{"formula": "AgF2H", "sg": "R-3m", "case": "biaxially strained by -1% in the (0001) plane", "xc": "DFT-LDA", "calculated electronic band gap [eV]": 1.23}
{"formula": "PbHg2ZnTe4", "sg": "R3m", "xc": "PET-MAD-S 1.6 (machine-learned potential)", "formation enthalpy [eV atom⁻¹]": -0.21}
{"formula": "PtPdAgGa", "sg": "P4mm", "xc": "DFT (PBEsol)", "elastic stiffness coefficient c13 [GPa]": 150.9, "elastic stiffness coefficient c33 [GPa]": 211.6, "elastic stiffness coefficient c44 [GPa]": 72.61, "Poisson's ratio (Hill)": 0.355, "polycrystalline longitudinal sound velocity [km s⁻¹]": 4.317, "transverse sound velocity v_t of the polycrystalline aggregate [km s⁻¹]": 2.045}
{"formula": "Sc2MnCuAl4", "sg": "Amm2", "xc": "DFT-LDA", "remark": "doubtful: it includes the strain energy of another functional's geometry", "formation enthalpy [eV atom⁻¹]": -0.38}
{"formula": "GeSb2S4", "sg": "R-3m", "xc": "revTPSS", "remark": "doubtful: it includes the strain energy of another functional's geometry", "relative total energy (I-4m2 phase taken as zero) [meV atom⁻¹]": 85.15}
{"formula": "InAl4P4As", "sg": "I-4", "xc": "PET-OMAD-S+D3(BJ) (machine-learned potential)", "formation enthalpy [eV atom⁻¹]": -0.41}
{"formula": "CuAu3Ag2In4Sn2", "sg": "Pmm2", "xc": "PET-MAD-S 1.6 (machine-learned potential)", "average volume per atom [Å³/atom]": 22.3}
{"formula": "Ba4CaTe5", "sg": "R-3m", "xc": "r2SCAN meta-GGA", "average volume per atom [Å³/atom]": 41.6}
{"formula": "Lu6Se5", "sg": "C2/m", "xc": "PET-MAD-S 1.6 (machine-learned potential)", "lowest zone-centre optic mode frequency (negative when imaginary) [cm-1]": 63.53}
{"formula": "PbMgSn3Se2Te3", "sg": "Amm2", "xc": "r2SCAN meta-GGA", "cell length a [Å]": 6.209, "b lattice parameter [Å]": 6.211, "unit cell dimension c [Å]": 31.10, "mass density [g/cm^3]": 6.248, "⟨d_NN⟩ [Å]": 2.939, "shortest Sn nearest-neighbour distance [Å]": 2.818}
{"formula": "Hg6S5Te", "sg": "C2", "xc": "Stillinger-Weber (force field)", "lowest zone-centre optic mode frequency (negative when imaginary) [cm-1]": 56.56}
{"formula": "Hg3ZnSTe3", "sg": "R3m", "case": "+3.6% shear strain between [11-20] and [0001]", "xc": "HSE06 hybrid DFT", "⟨d_NN⟩ [Å]": 2.593, "shortest Hg nearest-neighbour distance [Å]": 2.619, "maximum first-shell Hg–neighbour separation r_max [Å]": 2.909}